First-principles data

## yttrium tetraboride (YB$_{4}$) (P4/mbm, no. 127), after r2SCAN structural relaxation
PBEsol + Boltzmann transport with a constant mean free path results
remark: the same calculation in r2SCAN missed its lab check; so anisotropic that a polycrystal's value can lie far from the mean
apparent Hall density at T = 295 K based on the magnitude of the average R$_{H}$: 1.08 ×10²² cm⁻³
Hall mobility per nm of mean free path at 295 K: 1.90 cm² V⁻¹ s⁻¹

## a free-standing (001) film of 10 cation layers cut from brookite (Pbca) TiO2, indexed on a 9.2 × 5.4 × 5.1 Å cell, bare
r²SCAN+rVV10 results
remark: not checked against measurements
surface formation energy (mean of both faces): 1.40 J m-2
absolute vacuum-level difference between the two surfaces: 0.00 eV

## HfZrO4 (P-1), interstitial P, an ordered alloy
HSE results
d$_{NN}$(P–O) at q = +5: 1.62 Å
d$_{NN}$(P–O) at q = +3: 1.58 Å
d$_{NN}$(P–O) at q = +1: 1.68 Å
d$_{NN}$(P–O) at q = -1: 1.74 Å
d$_{NN}$(P–Zr) at q = -3: 2.45 Å

## free-standing (001) slab of polar orthorhombic (Pca21) HfO$_{2}$ with 6 cation layers, polar axis c, 1×2 cell, with 2 × (OH⁻ added on the positive face and H⁺ added on the negative face), doped with 1 N for O and 1 F for O per 52 Å² cell, dopants in the outermost cation layer at the polarization's positive face
r²SCAN+rVV10 results
remark: not checked against measurements; includes a lasting rearrangement of the host
shortest d(F–N): 5.29 Å
avg. bond-vector change (far from dopants): 0.02 Å

## Pd$_{5}$TlSe (P4/mmm, no. 123), after r2SCAN structural relaxation
r²SCAN results
G/A (ballistic) across (001): 0.365 ×10¹⁵ S/m²
G/A (ballistic) across (100): 0.357 ×10¹⁵ S/m²
G/A (ballistic) across (110): 0.400 ×10¹⁵ S/m²
G/A (ballistic) across (101): 0.382 ×10¹⁵ S/m²
G/A (ballistic) across (111): 0.398 ×10¹⁵ S/m²

## H$_{2}$ on Si-terminated tetragonal MoSi$_{2}$(112) with 14.5 preadsorbed O atoms per nm², periodic surface cell of 1.24 square nanometres
RPBE//rev-vdW-DF2 results
remark: the same calculation in rev-vdW-DF2 missed its lab check on clean surfaces; the surface itself rearranges; the layer has a lower arrangement that the search missed; may include a further rebuilding of the surface
adsorption energy (negative values indicate binding): 0.03 eV
change in adsorbate binding energy from the clean surface (positive = weakened, negative = strengthened): 0.01 eV

## 4-layer MoS$_{2}$ nanosheet with AbA–BcB–AbA–BcB interlayer registry, bottom-up stacking notation, uppercase anions
HSE06 on r²SCAN+rVV10 geometries results
remark: not checked against measurements
V_2 − V_1 (mean electrostatic potential at each layer's atoms, layers numbered from the bottom): -42.2 mV
V_3 − V_2 (mean electrostatic potential at each layer's atoms, layers numbered from the bottom): 49.8 mV
V_4 − V_3 (mean electrostatic potential at each layer's atoms, layers numbered from the bottom): -56.2 mV

## amorphous phase of Si$_{2}$N$_{2}$O, reaction Si-O + NH3 → Si-NH2 + H-O of one molecule with one Si-O bond, site-averaged over 3 representative bonds
PBE0-D3(BJ) on r²SCAN+rVV10 geometries results
remark: barely checked against measurements; a learned potential made the glass; probably about 0.2 eV too low, to judge by coupled cluster on molecules; at some sites the attacked bond doesn't fully break; at some sites a higher saddle may lie on the way
transition-state energy relative to the gas-phase molecule and pristine glass: 2.85 eV

## gas-phase EI fragmentation TiBr$_{4}$ + e⁻ → [TiBr$_{3}$]⁺ + Br + 2e⁻
B2GP-PLYP-D3(BJ)//ωB97X-D3(BJ) results
remark: not checked against measurements
thermochemical onset at 0 K: 11.84 eV

## reaction Ta((CH3)3CN)(N(CH3)2)3* → Ta((CH3)3CN)(N(CH3)2)2* + N(CH3)2* on Al-terminated Al3Ta(110)
r²SCAN+rVV10//rev-vdW-DF2 results
remark: the same calculation in rev-vdW-DF2 missed its lab check
forward barrier E$_{a}$,fwd, referenced to the adsorbed reactant: 0.68 eV
transition-state level on the energy profile, with the gas-phase reactant as zero: -2.12 eV

## otherwise H-terminated Si(001)-2×1 with −1.5% in-plane strain, reaction Cl* + H* → HCl(g) (recombinative desorption; both atoms leave one Si atom) with both atoms from the first of two neighbouring top atoms that aren't dimerised (SiH-Cl and SiH-H), 2.29 nm² simulation cell
rev-vdW-DF2//r²SCAN+rVV10 results
remark: r2SCAN+rVV10 missed its lab check on barriers
barrier height: 2.38 eV
reverse barrier from the adsorbed products: 0.47 eV

## a-Si$_{3}$N$_{4}$ with 4.3 NH$_{2}$/nm² and 4.3 NH/nm², reaction [C5HF6O2]* + RuO4 → [C5HF6O2]O2RuO2* at a full inhibitor layer of hexafluoroacetylacetone (enol) (bound by Hhfac + NH2* → C5HO2F6* + NH3; 1.7 per nm²), 1.16 nm² periodic slab model
HSE06-D3(BJ)//r²SCAN+rVV10 results
remark: not checked against measurements; its edge-sharing tetrahedra may be unusually reactive; its electronic state is in doubt; one patch of a glass that a learned potential made; the slab has a lower form
ΔE, separated reactants → adsorbed products: -1.84 eV

## hydroxylated α-Al$_{2}$O$_{3}$(0001) with a bridging OH density of 15.3 nm⁻², band of the C-H stretch of CH bonded to two C and Hf (the lower in wavenumber of 2 such; one mode per cell) at the reacting site after the step O-H* + Hf(MeCp)2Me(OMe) → O-Hf(MeCp)2(OMe)* + CH4, slab model with a cell area of 1.4 nm²
rev-vdW-DF2 results
remark: the product may have lower forms
average length of the bonds undergoing the stretching vibration: 1.098 Å

## nickel monoaluminide (NiAl) (Pm$\bar{3}$m, no. 221), free-standing 1.49 nm diameter [111] nanowire, 74 atoms/cell, cell formula Al$_{37}$Ni$_{37}$, 300 K, I ∥ wire axis
r²SCAN results
remark: not checked against measurements
ballistic conductance G$_{b}$: 20.2 G₀
G$_{ballistic}$/A: 0.894 ×10¹⁵ S/m²
ratio of ballistic conductance per cross-sectional area to that of the bulk: 0.827
σ/σ$_{bulk}$ in the constant relaxation time approximation with τ = τ$_{bulk}$: 0.544

## free pair of neutral nitrogen and platinum atoms, classical trajectories on the repulsive branch of the lowest potential curve found, at the stated c.m. energy
scalar-relativistic PBE0 results
remark: not checked against measurements
diffusion cross section at 100 eV: 2.69 Å²
diffusion cross section at 300 eV: 1.70 Å²
diffusion cross section at 1000 eV: 0.894 Å²
diffusion cross section at 3000 eV: 0.428 Å²

## H_i near the SiO$_{2}$/Si$_{0.5}$Ge$_{0.5}$(001) interface, Si$_{0.5}$Ge$_{0.5}$ strained to Si, d = 0.4 Å from interface 1 into a-SiO$_{2}$, bonding: 1 Si (q = +1), 1 Si (q = -1)
HSE results
remark: one site in one model; includes a wider rearrangement of the stack; this method missed its lab check; includes rebonding
mass-weighted structural difference between the equilibrium geometries in charge states +1 and -1: 9.0 amu^½ Å

## gas-phase dissociative electron attachment e⁻ + InMe(NH3) → In(NH3) + CH3⁻
r²SCAN-D4//ωB97X-D3(BJ) results
remark: not checked against measurements
thermochemical onset at 0 K: 2.19 eV

## gaseous Zn(nBu), name: butylzinc
ωB97M-V//ωB97X-D3(BJ) results
proportion of Zn 4s character in the extra electron's orbital in the optimised anion structure: 46 %
proportion of C 2p character in the extra electron's orbital in the optimised anion structure: 28 %
proportion of C 2s character in the extra electron's orbital in the optimised anion structure: 6 %
added-electron orbital character not attributable to occupied free-atom shells (geometry-optimized anion): 17 %
excess-electron orbital RMS radius (optimised anion): 2.4 Å

## elementary step AlH$_{2}$I* → AlH$_{2}$* + I* at the Al/Rh-terminated (110) surface of RhAl
optB88-vdW//rev-vdW-DF2 results
remark: the same calculation in rev-vdW-DF2 missed its lab check; a bond is so stretched that an adsorbate may be little more than its pieces; the barrier may be far too high, as the path may not begin at the reactant's lowest pose; the saddle is mainly another motion than the bond's breaking
forward barrier E$_{a}$,fwd, referenced to the adsorbed reactant: 0.51 eV

## an interstitial N2 molecule in amorphous In-Zn oxide (In:Zn = 1:3), at a site beside a void where it rests at charge 0 as an N2 molecule, with N bonded to no metal, and N bonded to Zn at 2.26 Å, Fermi level at the conduction band minimum, against N2 gas
HSE06 (relaxed in HSE06) results
remark: a learned potential made the glass; not checked against measurements; without dispersion; one site in one model; includes a lasting rearrangement of the glass
formation energy in charge state 0: 2.25 eV

## H-covered 4H-SiC(0001) with bilayer steps, apart from the reacting sites, reaction CH3* + H* → CH4(g) (recombinative desorption) at an atom of a step's edge and the lower terrace's nearest (C-CH3 and Si-H), 2.62 nm² simulation cell
HSE06-D3(BJ)//r²SCAN+rVV10 results
remark: not checked against measurements; a state with two lone dangling bonds may have a lower, spin-polarized form
reaction energy including product desorption: 2.73 eV
surface reaction energy excluding product desorption: 2.54 eV
energy of desorption of the gaseous product: 0.19 eV

## amorphous oxide with a metal composition of In:Ga:Zn = 5:1:6, O atom (bonded to 2 In, 1 Ga and 1 Zn at 1.95 to 2.33 Å), quenched, defect-free, sample ID 2
LAK on r²SCAN geometries results
remark: such values missed their lab check; a learned potential made the glass
¹⁷O quadrupole coupling C_Q (eQV_zz/h): -0.94 MHz

## the reactant complex of the gas-phase protolysis IrCl3 + HI → IrCl2I + HCl, triplet
PW6B95-D3(BJ)//ωB97X-D3(BJ) results
remark: not checked against measurements; a run didn't converge; strong spin-orbit coupling is left out
relative enthalpy ΔH at 298 K (isolated reactants taken as zero): -74.5 kJ/mol

## clean Cu(111) surface, N atom (in C3H11AlN; bonded to 3 C and Al) of reacted AlH3(NMe3) (split into C3H11AlN (on Cu) and H (on Cu)), at a coverage of 1.14/nm²
PBEsol ΔSCF on r²SCAN+rVV10 geometries results
remark: not checked against measurements; other products may be lower; the hole is probably overscreened in this small cell
core-level N 1s binding-energy shift (relative to N bonded to 3 C and Al in gaseous AlH3(NMe3), after adding the adsorbate-free surface's work function): -0.33 eV